HSE06 with spin–orbit coupling gives the interface of germanium with Si0.53125Ge0.34375Sn0.125, (001) orientation, at the in-plane lattice constant of Ge an Ev(Ge) - Ev(Si0.53125Ge0.34375Sn0.125) of 0.236 eV and a theoretical Eg(Ge) of 0.716 eV.

r2SCAN+rVV10 predicts that a film of cubic terbium arsenide (100) on tetragonal zinc fluoride (100) has a shortest distance across the interface of 2.15 angstrom and an interfacial dipole shift of -1.25 eV.

r2SCAN+rVV10 predicts that P63/mmc WS2(0001) on Pm-3m KMgF3(100) has a work of separation of 0.36 J/m2, a shortest distance across the interface of 2.90 angstrom and an interfacial dipole shift of -0.34 eV.

r2SCAN+rVV10 with HSE06 band edges gives Fm-3m TbAs(100) on P4/nmm SmSF(001) (remark: this method failed a lab check: a barrier's change between two metals on one substrate; 4f levels left out) a φBn of -0.16 eV and a φBp of 2.19 eV.

r2SCAN+rVV10 predicts that Fd-3m YPt2(111) on Pnma SrV2O6(001) (remark: this method failed a lab check: work of separation) has a work of separation of 2.78 J/m2.

r2SCAN gives Au in the Ti matrix a concentration derivative of the stacking fault energy of -19.159 mJ/m² per at.%, a SFE of the pure metal of 349.498 mJ/m² and an excess volume per solute atom of -1.833 Å^3.

r2SCAN with hybrid band edges predicts that a-Al0.6Si0.4O1.7/InGaP2 (remark: a learned potential made the glass; this method failed its lab check) has an Ec(Al0.6Si0.4O1.7) - Ec(InGaP2) of 2.999 eV and an Ev(InGaP2) - Ev(Al0.6Si0.4O1.7) of 3.40 eV.

r2SCAN with HSE06 band edges gives a crystalline Nb3Zr gate on a-HfO2 (remark: a learned potential made the glass; doubtful) a φBp of 4.306 eV.

r2SCAN with HSE06 band edges predicts that diplatinum silicide on top of H-terminated diamond(111) (remark: this method failed its lab check) has a φBn of 4.73 eV and a φBp of 0.56 eV.

r2SCAN+rVV10 with HSE06 band edges gives a cubic cadmium sulfide (111)A/rhombohedral bismuth selenide (0001) heterostructure an Ev(CdS) - Ev(Bi2Se3) of 0.35 eV.

r2SCAN+rVV10 gives I-42d ZnSiAs2(100) on F-43m AlP(100), fit 2 (remark: not checked against measurements) an Ev(ZnSiAs2) - Ev(AlP) of 0.91 eV and an Ec(ZnSiAs2) - Ec(AlP) of 0.35 eV.

r2SCAN+rVV10 gives P6/mmm YSi2(10-10) on Pm-3m CuAu3(100) a work of separation of 3.42 J/m2, a shortest distance across the interface of 2.41 angstrom and a Φ(YSi2) − Φ(CuAu3) of -0.46 eV.